## monoclinic ZnCu2SiTe2Se2 (No. 5)
r²SCAN results
average longitudinal optical (LO) phonon energy: 27 meV

## monoclinic Na2C2O4N8·3H2O (No. 5)
r²SCAN results
remark: signs depend on the cell's orientation
piezoelectric modulus e14: 0.05 C m⁻²
piezoelectric modulus e16: -0.07 C m⁻²
piezoelectric modulus e21: -0.13 C m⁻²
piezoelectric modulus e22: 0.02 C m⁻²
piezoelectric modulus e23: 0.02 C m⁻²
piezoelectric modulus e25: 0.07 C m⁻²

## phenacite-type zinc germanate
r²SCAN results
heat of formation: -1.75 eV per atom

## Rb4SnO4 (P-1), at 300 K
r²SCAN results
lattice contribution to the thermal conductivity along a within one grain of size 100 nm: 0.80 W/(m K)
b-axis lattice thermal conductivity of a single 100 nm grain: 0.66 W/(m K)
lattice thermal conductivity along the c axis within a single 100 nm grain: 0.74 W/(m K)

## Tl2CdGeTe4 (I-42m), holes
HSE06 + spin-orbit coupling results
maximum PF/τ at 300 K: 3.8 ×10¹⁰ W/(m K² s)
maximum PF/τ at 600 K: 8.9 ×10¹⁰ W/(m K² s)
maximum PF/τ at 900 K: 15 ×10¹⁰ W/(m K² s)

## tetragonal InCuSiS4 (No. 82), evaluated at temperature T = 300 K
r²SCAN results
phonon frequency below which 50% of the heat is carried: 37 cm^-1
phonon frequency below which 90% of the heat is carried: 63 cm^-1

## tetragonal ScYN2 (No. 123)
r²SCAN + spin-orbit coupling results
remark: The undoped crystal's own electrons and holes change the coefficient by 10 μV/K or more up to 10¹⁹ per cm³ at 600 K and up to 10¹⁹ at 900 K, and the second set's often at heavier doping and lower temperature too. Those values, of which some even have their sign reversed, hang on the gap, and on giving electrons and holes the same relaxation time. r2SCAN usually makes a gap too narrow. HSE06 gives these bands a gap of 0.97 eV
σ_a/τ (undoped, 300 K): 0.00097 ×10¹⁸ per Ω m s
σ_a/τ (undoped, 600 K): 0.16 ×10¹⁸ per Ω m s
σ_a/τ (undoped, 900 K): 1.1 ×10¹⁸ per Ω m s
σ_cc/τ at zero doping and T = 300 K: 0.0010 ×10¹⁸ per Ω m s
σ_cc/τ at zero doping and T = 600 K: 0.16 ×10¹⁸ per Ω m s
σ_cc/τ at zero doping and T = 900 K: 1.2 ×10¹⁸ per Ω m s

## rhombohedral MoTeO6 (No. 148)
r²SCAN results
static dielectric constant: 53.9